PBEsol ΔSCF on r²SCAN+rVV10 geometries gives a C atom (in C9H24HfN3; bonded to 3 H and C; one of 3 alike) of reacted Hf(NEtMe)4 (split into C9H24HfN3 (on Al and N) and C3H8N (on Al)) on bare AlN (10-10) substrate (0.59 nm⁻² coverage) (remark: its lab check passed, but had no case like this; other products may be lower) a C 1s core ionization energy (relative to the vacuum level of the surface with no adsorbate, calibrated using one experimental peak) of 290.11 eV. PBEsol ΔSCF on r²SCAN+rVV10 geometries gives a C atom (in C11H10Co2O5; bonded to O and Co, and to Cu of the surface; C-O 1.17 Å, C-Co 1.84 Å, C-surface Cu 2.05 Å; one of 2 alike) of the adsorbed product of the step CCTBA → CO* + C11H10Co2O5* (CCTBA dissociates at its Co-C bond) on bare Cu(111) (coverage 1.14 per nm²) (remark: its lab check passed, but had no case like this; the product may have lower forms) a BE(C 1s) relative to the Fermi edge with single-line experimental calibration of 286.15 eV. PBEsol ΔSCF on r²SCAN+rVV10 geometries predicts that a C atom (bonded to H, 2 C and Mg; C-C 1.39 to 1.49 Å, C-Mg 2.28 Å) of intact adsorbed MgCp2 on fluorinated m-HfO2(-111) slab with 18.3 F atoms per nm² of surface (0.76 nm⁻² coverage) (remark: its lab check passed, but had no case like this; the surface is metastable, as it has a lower form; partly dissociated, with a bond stretched by over 18%; a bond of the surface opens) has a C 1s core ionization energy (relative to the vacuum level of the surface with no adsorbate, calibrated using one experimental peak) of 291.03 eV. PBEsol ΔSCF on r²SCAN+rVV10 geometries gives a C atom (bonded to 3 H and C; one of 3 alike) of intact adsorbed tBuCOOH on hydroxylated (-111) surface of monoclinic ZrO2 with 4.5 bridging OH groups per nm² (0.75 nm⁻² coverage) (remark: its lab check passed, but had no case like this; at best metastable, as a reacted form is lower) a C 1s core ionization energy (relative to the vacuum level of the surface with no adsorbate, calibrated using one experimental peak) of 290.12 eV. HSE06 ΔSCF on r²SCAN+rVV10 geometries gives a C atom (in CH3O; bonded to 3 H and O) of the adsorbed product of the step OH* + MeOH → OMe* + H2O on hydroxyl-terminated bixbyite In2O3(111) with 3.4 bridging OH groups per square nanometer (0.56 nm⁻² coverage) (remark: the product may have lower forms) a C 1s core ionization energy (relative to the vacuum level of the surface with no adsorbate, calibrated using one experimental peak) of 290.47 eV. r²SCAN ΔSCF on r²SCAN+rVV10 geometries gives a C atom (in C3H7O2V; bonded to 3 H and C; one of 2 alike) of the adsorbed product of the step O-VO(OiPr)2* + H → O-VO(OiPr)* + iPrOH (earlier: VO(OiPr)3 binds at O-H and loses OiPr as iPrOH) on α-cristobalite SiO2(101) with 4.9 Q³ silanols/nm² (0.61 nm⁻² coverage) (remark: its lab check passed, but had no case like this; the product may have lower forms) a C 1s core ionization energy (relative to the vacuum level of the surface with no adsorbate, calibrated using one experimental peak) of 289.95 eV. PBEsol ΔSCF on r²SCAN+rVV10 geometries predicts that a C atom (in C4H10Al; bonded to 2 H, C and Al; one of 2 alike) of the adsorbed product of the step O-H* + AlEt3 → O-AlEt2* + C2H6 on non-crystalline Ta2O5 carrying 4.7 OH per nm² of surface (0.79 nm⁻² coverage) (remark: its lab check passed, but had no case like this; one small patch, and a learned potential made the glass; the surface is metastable, as it has a lower form; the product may have lower forms) has a C 1s core ionization energy (relative to the vacuum level of the surface with no adsorbate, calibrated using one experimental peak) of 287.58 eV. r²SCAN ΔSCF on r²SCAN+rVV10 geometries predicts that a C atom (in a molecule with no bond to the surface; bonded to H, 2 C and Zr; one of 5 alike) of intact adsorbed ZrCp(NMe2)3 on β-Si3N4 (0001) facet functionalized with NH2 at 6.0/nm² and NH at 6.0/nm² (0.67 nm⁻² coverage) (remark: its lab check passed, but had no case like this) has a C 1s core ionization energy (relative to the vacuum level of the surface with no adsorbate, calibrated using one experimental peak) of 289.26 eV. PBEsol ΔSCF on r²SCAN+rVV10 geometries gives a C atom (in C9H24HfN3; bonded to 3 H and C; one of 3 alike) of the adsorbed product of the step O-H* + Hf(NEtMe)4 → O-Hf(NEtMe)3* + HNEtMe on hydroxylated wurtzite ZnO(10-10), with 3.0 terminal OH, 3.0 bridging OH and 3.0 H2O per nm² (coverage 0.75 per nm²) (remark: its lab check passed, but had no case like this; the product may have lower forms) a C 1s core ionization energy (relative to the vacuum level of the surface with no adsorbate, calibrated using one experimental peak) of 289.06 eV. r²SCAN ΔSCF on r²SCAN+rVV10 geometries predicts that a C atom (in C4H10N; bonded to 3 H and C; one of 2 alike) of the adsorbed product of the step SiH2(NEt2)2 → SiH2(NEt2)* + NEt2* on bare Ge(100), with buckled dimers (p(2×2)) (coverage 0.78 per nm²) (remark: its lab check passed, but had no case like this; the product may have lower forms) has a C 1s core ionization energy (relative to the vacuum level of the surface with no adsorbate, calibrated using one experimental peak) of 289.64 eV. r²SCAN ΔSCF on r²SCAN+rVV10 geometries gives a C atom (bonded to 3 H and C; one of 2 alike) of intact adsorbed AlMe2(OiPr) on distorted, bare (100) slab of cubic TaN (0.65 nm⁻² coverage) (remark: its lab check passed, but had no case like this; the thin slab distorts; the surface is metastable, as it has a lower form; the slab is probably too thin, so it may be 0.4 eV off; the hole is probably overscreened in this small cell) a BE(C 1s) relative to the Fermi edge with single-line experimental calibration of 285.95 eV. HSE06 ΔSCF on r²SCAN+rVV10 geometries gives a C atom (bonded to 2 H and 2 C) of intact adsorbed Si(nPr)Cl3 on OH-terminated anatase TiO2(001) (4.7 terminal OH nm⁻²) (0.78 nm⁻² coverage) (remark: its lab check passed, but had no case like this; the real surface's full reconstruction is left out) a C 1s core ionization energy (relative to the vacuum level of the surface with no adsorbate, calibrated using one experimental peak) of 289.99 eV. r²SCAN ΔSCF on r²SCAN+rVV10 geometries gives a C atom (in C5H5; bonded to H and 2 C; C-C 1.36 to 1.47 Å; one of 2 alike) of the adsorbed product of the step MgCp2 → Mg(C5H5)* + C5H5* on bare (100)-oriented silicon surface with asymmetric dimers in a primitive (2×2) pattern (0.85 nm⁻² coverage) (remark: its lab check passed, but had no case like this; the product may have lower forms; less sure, as electrons probably drifted into a level that the hole pulls down) a C 1s core ionization energy (relative to the vacuum level of the surface with no adsorbate, calibrated using one experimental peak) of 289.62 eV. PBEsol ΔSCF on r²SCAN+rVV10 geometries gives a C atom (in C4H10Al; bonded to 2 H, C and Al; one of 2 alike) of reacted AlEt3 (split into C4H11AlO (with OH from the slab, with no bond to the surface) and C2H5 (on Si)) on Si0.5Ge0.5(100), with OH on each dimer's Si and H on its Ge, on alternate sides of the row (coverage 0.82 per nm²) (remark: its lab check passed, but had no case like this; one random arrangement of the alloy; other products may be lower) a C 1s core ionization energy (relative to the vacuum level of the surface with no adsorbate, calibrated using one experimental peak) of 288.66 eV. PBEsol ΔSCF on r²SCAN+rVV10 geometries predicts that a C atom (bonded to H, N and C; one of 2 alike) of intact adsorbed pyridine on clean amorphous Al2O3 surface (0.90 nm⁻² coverage) (remark: one small patch, and a learned potential made the glass; a bond of the surface opens) has a C 1s core ionization energy (relative to the vacuum level of the surface with no adsorbate, calibrated using one experimental peak) of 292.68 eV. RPBE ΔSCF on r²SCAN+rVV10 geometries predicts that a C atom (bonded to 3 H and C; one of 4 alike) of intact adsorbed SiH2(NEt2)2 on adsorbate-free Ir (111) facet (0.63 nm⁻² coverage) (remark: its lab check passed, but had no case like this; at best metastable, as a reacted form is lower) has a BE(C 1s) relative to the Fermi edge with single-line experimental calibration of 284.20 eV.